W2MoSi6 [Immm], (001) surface, 4.8 Å film | DFT-PBE | mean distance to the nearest neighbour: 2.557 Å | distance between the film's outermost nuclei: 3.138 Å | shortest distance between two atoms: 2.551 Å
PbGeSSe(100) surface [No. 31], d_slab = 6.0 Å | DFT-PBEsol | mean distance to the nearest neighbour: 2.540 Å | distance between the film's outermost nuclei: 3.993 Å | shortest distance between two atoms: 2.227 Å
Zn4SSeTe2(010) surface [No. 8], d_slab = 6.3 Å | DFT-PBE | mean distance to the nearest neighbour: 2.428 Å | distance between the film's outermost nuclei: 4.708 Å | shortest distance between two atoms: 2.286 Å
NiSi, film, in (010) orientation,, roughly 10 Å in thickness, outermost Ni sites occupied by Pt | DFT-PBEsol | mean distance to the nearest neighbour: 2.326 Å | height between the outermost atoms: 8.343 Å | distance from a replaced site to the nearest atom of the rest of the film: 2.341 Å